Simulation summary

an isolated slab with 8 metal-atom layers built from bulk P21/c ZrO2 in the (111) orientation (bare) was studied in r2SCAN+rVV10 (remark: not checked against measurements; the k-mesh can miss a band edge), where its ionisation energy (mean of both faces) equals 7.12 eV, its electron affinity (mean of both faces) equals 3.02 eV and its theoretical band gap (counting any surface states) equals 4.09 eV.
Within HSE06 on r2SCAN+rVV10 geometries, a polar o-phase (Pca21) HfO2 (111) film with 3 layers of metal ions and vacuum on both sides (polar axis c, with 1 × (F⁻ added on the positive face and O replaced by F on the negative face) per 45 Å² cell) (remark: not checked against measurements; the k-mesh can miss a band edge) is found to have an ionisation energy (polarization's positive face) of 8.31 eV, an ionisation energy (polarization's negative face) of 7.71 eV, an electron affinity (polarization's positive face) of 2.54 eV, an electron affinity (polarization's negative face) of 1.93 eV and a theoretical band gap (counting any surface states) of 5.77 eV.